First-principles data

hfac ligand transfer from BHOC(CF<sub>3</sub>)(CHC(CF<sub>3</sub>)(O))* to the Rh(100) surface to give BH*, hfac: hexafluoroacetylacetonate by rev-vdW-DF2 (remark: further bonds break past the saddle) -> d(B–O) at the transition state for the bond being cleaved 2.00 Å, modulus of the imaginary harmonic frequency of the transition structure on a rigid slab 313 cm⁻¹, Q<sub>ads</sub>^TS (Bader, net) -0.91 e, ΔE<sub>ZPE</sub>‡ for the forward reaction -0.06 eV